{"formula": "GdPt2Si2(100) surface", "sg": "P4/nmm, #129", "case": "film thickness 4.2 Å", "xc": "PBEsol", "mean distance to the nearest neighbour [Å]": 2.481, "distance between the film's outermost nuclei [Å]": 2.451, "shortest distance between two atoms [Å]": 2.354}
{"formula": "IrSiTe(001) surface", "sg": "P2_1/c, #14", "case": "film thickness 8.7 Å", "xc": "r2SCAN", "mean distance to the nearest neighbour [Å]": 2.404, "distance between the film's outermost nuclei [Å]": 7.299, "shortest distance between two atoms [Å]": 2.273}
{"formula": "Mn2ZnGa(110) surface", "sg": "Fm-3m, #225", "case": "film thickness 6.2 Å", "xc": "r2SCAN", "mean distance to the nearest neighbour [Å]": 2.638, "distance between the film's outermost nuclei [Å]": 4.578, "shortest distance between two atoms [Å]": 2.633}
{"formula": "Mg5Ni(110) surface", "sg": "P4/mmm, #123", "case": "film thickness 8.8 Å", "xc": "r2SCAN", "mean distance to the nearest neighbour [Å]": 2.832, "distance between the film's outermost nuclei [Å]": 6.782, "shortest distance between two atoms [Å]": 2.473}
{"formula": "Nb6CN2", "case": "thin (10-10)-oriented layer, about 9 Å thick, orientation given in the ordered crystal's axes, with tantalum in place of the outermost niobium", "xc": "PBEsol", "mean distance to the nearest neighbour [Å]": 2.096, "height between the outermost atoms [Å]": 7.667, "distance from a replaced site to the nearest atom of the rest of the film [Å]": 1.994}
{"formula": "La6In2Sb(10-10) surface", "sg": "P-62m, #189", "case": "film thickness 22.6 Å", "xc": "r2SCAN", "mean distance to the nearest neighbour [Å]": 3.283, "distance between the film's outermost nuclei [Å]": 20.70, "shortest distance between two atoms [Å]": 3.192}
{"formula": "CdHg2Te3(010) surface", "sg": "Cc, #9", "case": "film thickness 20.7 Å", "xc": "r2SCAN", "mean distance to the nearest neighbour [Å]": 2.811, "distance between the film's outermost nuclei [Å]": 19.04, "shortest distance between two atoms [Å]": 2.771}
{"formula": "Ti3GaO(110) surface", "sg": "Cmcm, #63", "case": "film thickness 5.9 Å", "xc": "r2SCAN", "mean distance to the nearest neighbour [Å]": 2.126, "distance between the film's outermost nuclei [Å]": 4.864, "shortest distance between two atoms [Å]": 1.944}
{"formula": "Co3Zn(10-10) surface", "sg": "R-3m, #166", "case": "film thickness 5.8 Å", "xc": "PBEsol", "mean distance to the nearest neighbour [Å]": 2.384, "distance between the film's outermost nuclei [Å]": 4.919, "shortest distance between two atoms [Å]": 2.305}
{"formula": "CdHg2Zn2Se5(010) surface", "sg": "Imm2, #44", "case": "film thickness 4.2 Å", "xc": "HSE06", "mean distance to the nearest neighbour [Å]": 2.481, "distance between the film's outermost nuclei [Å]": 2.671, "shortest distance between two atoms [Å]": 2.377}
{"formula": "Co2NiCu2", "sg": "R-3m", "case": "(10-11) surface, 8.5 Å film", "xc": "r2SCAN", "mean distance to the nearest neighbour [Å]": 2.427, "distance between the film's outermost nuclei [Å]": 7.689, "shortest distance between two atoms [Å]": 2.366}
{"formula": "zircon scandium orthovanadate(110) surface", "case": "film thickness 4.8 Å", "xc": "HSE06", "mean distance to the nearest neighbour [Å]": 1.756, "distance between the film's outermost nuclei [Å]": 4.364, "shortest distance between two atoms [Å]": 1.674}
{"formula": "SrSiV2O8(10-10) surface", "sg": "P-3, #147", "case": "film thickness 9.2 Å", "xc": "HSE06", "mean distance to the nearest neighbour [Å]": 1.721, "distance between the film's outermost nuclei [Å]": 11.21, "shortest distance between two atoms [Å]": 1.556}
{"formula": "V5Mn6Si", "sg": "Cmmm", "case": "(010) surface, 18.0 Å film", "xc": "PBEsol", "remark": "doubtful", "mean distance to the nearest neighbour [Å]": 2.407, "distance between the film's outermost nuclei [Å]": 16.08, "shortest distance between two atoms [Å]": 2.355}
{"formula": "KSr2RuO5", "sg": "Immm", "case": "(100) surface, 7.7 Å film", "xc": "r2SCAN", "remark": "not the ground state", "mean distance to the nearest neighbour [Å]": 2.127, "distance between the film's outermost nuclei [Å]": 6.288, "shortest distance between two atoms [Å]": 1.856}
{"formula": "Ga5PAs3Sb(010) surface", "sg": "Imm2, #44", "case": "film thickness 4.0 Å", "xc": "r2SCAN", "mean distance to the nearest neighbour [Å]": 2.389, "distance between the film's outermost nuclei [Å]": 3.515, "shortest distance between two atoms [Å]": 2.276}
{"formula": "MgGa2GeO6(110) surface", "sg": "C2/c, #15", "case": "film thickness 12.9 Å", "xc": "HSE06", "mean distance to the nearest neighbour [Å]": 1.792, "distance between the film's outermost nuclei [Å]": 12.55, "shortest distance between two atoms [Å]": 1.679}
{"formula": "ZrPt7Ge2", "sg": "I4/mmm", "case": "(100) surface, 6.0 Å film", "xc": "r2SCAN", "mean distance to the nearest neighbour [Å]": 2.563, "distance between the film's outermost nuclei [Å]": 4.336, "shortest distance between two atoms [Å]": 2.467}
{"formula": "Mn3Sb2", "sg": "R-3m", "case": "(10-11) surface, 17.9 Å film", "xc": "PBEsol", "remark": "doubtful", "mean distance to the nearest neighbour [Å]": 2.549, "distance between the film's outermost nuclei [Å]": 17.08, "shortest distance between two atoms [Å]": 2.425}
{"formula": "Ti2NbMoC4(11-20) surface", "sg": "R-3m, #166", "case": "film thickness 4.6 Å", "xc": "r2SCAN", "mean distance to the nearest neighbour [Å]": 2.110, "distance between the film's outermost nuclei [Å]": 3.115, "shortest distance between two atoms [Å]": 2.041}
{"formula": "Fe2CoPtB2", "sg": "Fmm2", "case": "(110) surface, 3.7 Å film", "xc": "PBEsol", "mean distance to the nearest neighbour [Å]": 2.004, "distance between the film's outermost nuclei [Å]": 2.393, "shortest distance between two atoms [Å]": 1.851}
{"formula": "MnFe2PtNi2(110) surface", "sg": "P4mm, #99", "case": "film thickness 5.6 Å", "xc": "PBEsol", "remark": "not the ground state", "mean distance to the nearest neighbour [Å]": 2.447, "distance between the film's outermost nuclei [Å]": 4.234, "shortest distance between two atoms [Å]": 2.365}
{"formula": "NaMoF6", "sg": "Fm-3m", "case": "(001) surface, 12.5 Å film", "xc": "r2SCAN", "mean distance to the nearest neighbour [Å]": 1.926, "distance between the film's outermost nuclei [Å]": 12.15, "shortest distance between two atoms [Å]": 1.831}
{"formula": "Mg4AgCu(100) surface", "sg": "I422, #97", "case": "film thickness 6.5 Å", "xc": "r2SCAN", "mean distance to the nearest neighbour [Å]": 2.680, "distance between the film's outermost nuclei [Å]": 5.020, "shortest distance between two atoms [Å]": 2.660}